BEEF-vdW predicts that PdNi₃B₂ in Fmm2 (-2% strain applied along the [100] axis) has a mean atomic volume of 10 Å³/atom.

N12 gives La₂PtAs₂ in P6₃/mmc (biaxially strained by -3% in the (0001) plane) a mean atomic volume of 24 Å³/atom.